Simulation summary

Q: What does r2SCAN+rVV10 shifted to the HSE06 gap give for LaNiI (P-3m1, #164)?
A: The refractive index at long wavelengths is 4.89, the electronic permittivity is 24.0, the refractive index at 589 nm is 2.48, the birefringence at long wavelengths is 2.292, the birefringence at 589 nm is 1.612 and the onset of direct absorption at 1 per μm is 0.42 eV.

Q: What does HSE06 give for Rb2SrZn3F12 (R-3m)?
A: The calculated gap of one spin is 8.00 eV.